Zr on In's site in zinc-blende InAs [F-43m] was studied in DD-RSH-CAM, where its closest zirconium–arsenic distance, charge state +1 equals 2.60 Å and its Δr(Zr) from the lattice site, q = +1 equals 0.11 Å.

Si–Si scission by F⁻(aq) at Si(OH)2-Si in a Si(100) cluster model (edge site, H-terminated Si10 cage) (3 additional explicit water molecules, 1 M etchant, associative mechanism) was studied in PBE0-D3(BJ)/SMD//B3LYP-D4 (remark: this method missed its lab check; the change with temperature is unreliable), where its log10 k (Eyring, per bond, k in s⁻¹, 80 °C, 1 M etchant) equals 5.0.

SiCl3OH* → SiCl3* + OH* on the Si-terminated (10-11) surface of hexagonal MoSi2 was studied in RPBE//rev-vdW-DF2 (remark: not checked against measurements), where its ΔE_rxn (species adsorbed separately) equals 0.01 eV.

An N atom (in N2; bonded to N, and to Mo of the surface) of reacted N2O (split into N2 (on Mo) and O (on Mo)) on Mo(110) with half a monolayer of O adsorbed at three-fold hollows in a (2×1) pattern (at a coverage of 0.89/nm²) was studied in RPBE ΔSCF on r2SCAN+rVV10 geometries (remark: other products may be lower), where its N 1s core-level binding energy relative to E_F (calibrated against one experimental peak) equals 400.05 eV.

Within PBEsol ΔSCF on r2SCAN+rVV10 geometries, a C atom (bonded to 3 F and C; one of 2 alike) of intact adsorbed hexafluoroacetylacetone (enol) on pristine monoclinic ZrO2(-111) (at a coverage of 0.75/nm²) (remark: its lab check passed, but had no case like this; at best metastable, as a reacted form is lower) is found to have a C 1s binding energy (referenced to the vacuum level of the adsorbate-free surface, calibrated to one measured line) of 297.09 eV.

Substitutional silicon on the sulfur site in tungstenite (tungsten disulfide) [P63/mmc] was studied in HSE, where its highest stable defect charge state equals 0.00 e and its lowest stable net charge equals -2 e.

aqueous-phase Si–N bond scission by F⁻/NH4⁺ in the SiN_x model cluster Si(NH2)2(OH)-NHSiH3 (explicit solvation by 3 extra waters, 1 molar etchant in preassociated form, associative channel) was studied in ωB97M-V/SMD//B3LYP-D4 (remark: this method missed its lab check), where its ΔE_elec of the reactant complex vs. separated reactants equals -50.2 kJ mol⁻¹, its electronic energy of transition state 1 (silicon–fluorine bond formation) referenced to the infinitely separated reactants equals -30.2 kJ mol⁻¹, its ΔE_el (separated reactants → INT1 adduct) equals -48.9 kJ mol⁻¹, its electronic energy change from the isolated reactants to transition state 2 (hydrogen transfer) equals -38.5 kJ mol⁻¹, its electronic energy of the second intermediate (adduct) relative to the isolated reactants equals -84.5 kJ mol⁻¹ and its ΔE(TS3, H transfer) relative to isolated reactants equals -63.0 kJ mol⁻¹.

The reaction Mo(cht)(CO)2* + H2 → MoH(cht)(CO)2* + H* (with that H on an atom that held the fragment) on amorphous Si3N4 with 4.3 NH2 and 4.3 NH per nm², carrying the product of Mo(cht)(CO)3 → Mo(cht)(CO)2* + CO (1.16 nm² cell) was studied in ωB97M-V//r2SCAN+rVV10 (remark: not checked against measurements; a lower path may exist; its edge-sharing tetrahedra may be unusually reactive; one patch of a glass that a learned potential made; the adsorbed and transition states count from slightly different forms of the surface; the reference surface relaxed to a lower form; the slab has a lower form), where its reaction barrier from the adsorbed state equals 1.00 eV.

Within transition-state theory on PBE0-D3(BJ) with Lindemann falloff, the gas-phase reaction Pt(CH2CHCH2)2 → PtH(CH2CHCH2) + CH2CCH2 (remark: the same calculation in ωB97M-V missed its lab check on main-group rates; the saddle lies below the separated products; a bond opens before this saddle, over an unknown barrier) is found to have a lg(k_upper / s⁻¹) at 300 °C, 100 Pa of N2 of -5.5.

Within r2SCAN+rVV10, amorphous InGaZnO4 with OH (rearranged, 6.9 HF adsorbed per nm²) (A = 1.16 nm² per surface cell) (remark: a rebuilt layer, which a real surface needn't reach; from a provisional projection; one patch of a glass that a learned potential made) is found to have an average Zn-O back-bond ICOHP before surface modification (bonds that stay intact, surface Zn that receives 1 added F) of -1.54 eV and a ⟨ICOHP⟩ of intact Zn–O backbonds, after modification, surface Zn with 1 added F of -1.87 eV.

Within HSE06 + Boltzmann transport with a constant relaxation time, CaAuGa [Pnma] (r²SCAN geometry, b < a < c setting) (remark: the same calculation in r2SCAN missed its lab check on Hall coefficients for a constant mean free path; the mean Hall coefficient's sign depends on the scattering that is assumed) is found to have an ordinary low-field Hall coefficient R_H for B ∥ a at 295 K (negative for electrons) of 3.38 ×10⁻¹⁰ m³/C, a weak-field ordinary Hall coefficient at 295 K with the magnetic field along the b axis of -2.30 ×10⁻¹⁰ m³/C, a R_H (ordinary, B → 0, B ∥ c, T = 295 K, negative if electron-like) of 0.164 ×10⁻¹⁰ m³/C and a direction-averaged initial slope dρ_H/dB of the ordinary Hall resistivity at 295 K (negative if electron-like) of 0.415 ×10⁻¹⁰ m³/C.

Within GGA-PBEsol, perovskite CaTiO3 with 1 Mg substituting for Ti and 1 O vacancy per 8 formula units (stress-free P1 cell, most stable ordering found, pseudocubic frame with a ≤ b ≤ c) (remark: the same calculation in r2SCAN+rVV10 missed its lab check; the cell is polar, so this may be a frozen ferroelectric's response) is found to have a soft-mode frequency ω_s in the a direction of 88 1/cm, a soft-mode frequency along the b axis of 83 1/cm, a soft-mode frequency (E ∥ c) of 52 1/cm, a proportion of the ionic dielectric response along a arising from the soft phonon of 0.12, a b-axis soft-mode contribution normalized to the b-axis ionic dielectric constant of 0.43 and a soft-mode fraction of the ionic dielectric constant along c of 0.38.